La<sub>2</sub>Au<sub>3</sub>Ag in No. 25, lattice fixed to that of La<sub>2</sub>Au<sub>3</sub>Cu by PBEsol → DOS within ~0.2 eV of E<sub>F</sub> 0.714 states/eV per atom, direction-averaged Drude plasma frequency 4.765 eV, bulk resistivity × MFP, directional mean 12.85 10⁻¹⁶ Ω m²